[GGA-PBEsol] Al₆S₂OSe₆ [Imm2, orthorhombic]: theoretical band gap = 2.6 eV
[TM] HfZrO₄ [I4₁/a, tetragonal]: theoretical band gap = 4.3 eV
[HSE] hexagonal ZrO [P6̄2m, hexagonal], (101̄1) surface, 10.4 Å thick layer: theoretical band gap = 0.0 eV
[r²SCAN] TiFeP [P6̄2m, hexagonal], (101̄0) surface, 15.3 Å thick layer (remark: doubtful): theoretical band gap = 0.0 eV
[HSEsol] Ag₂ClBr [I4̄2d, tetragonal]: theoretical band gap = 2.4 eV
[HSE] FeCo4Pd3B8 [P1]: theoretical band gap = 0.0 eV
[rev-vdW-DF2] MnIrCl₆ [C2, monoclinic]: theoretical band gap = 0.0 eV
[GGA-PBEsol] WRhPt [Imm2, orthorhombic], (010) surface, 9.7 Å thick layer: theoretical band gap = 0.0 eV